a-InGaZnO4 at a low density of 4.75 g/cm³, O atom (bonded to 2 In and 1 Zn; 3.74 Å from the defect) at interstitial H (charge +1; as a hydroxyl; nearest metals Ga at 2.4 Å, In at 2.7 Å, Zn at 2.9 Å, In at 2.9 Å and Zn at 3.2 Å) / DFT (r2SCAN) (remark: such values missed their lab check; a learned potential made the glass) / quadrupole coupling C_Q of ¹⁷O: 5.23 MHz / field-gradient asymmetry η: 0.67